Compound  System  Theory  Remark  Result
Cl-covered Si(001)-2×1  reaction Ge2H6(g) + Cl* → GeH3* + GeH3Cl(g) (exchange with a surface group; the two bonds swap partners) at a surface Si atom, 2.36 nm² cell  RPBE//r2SCAN+rVV10  not checked against measurements  adsorption energy before reaction (negative if bound) 0.15 eV; reaction energy (from the separated reactants to the separated products, at the best site found) 0.25 eV
α-cristobalite SiO2(101) with 4.9 single silanols per nm²  etch step (*O)3Si(CH3) + HF(g) → (*O)3SiF + CH4(g) (HF replacing CH3), 1.63 nm² cell  HSE06-D3(BJ)//r2SCAN+rVV10  not checked against measurements  adsorption energy before reaction (negative if bound) -0.59 eV; reaction energy (from the separated reactants to the separated products) -1.28 eV; reaction energy (from the separated reactants to the separated products, at the best site found) -1.37 eV; reaction energy (from the separated reactants to the adsorbed products, before desorption) -1.37 eV; desorption energy of the gaseous product 0.09 eV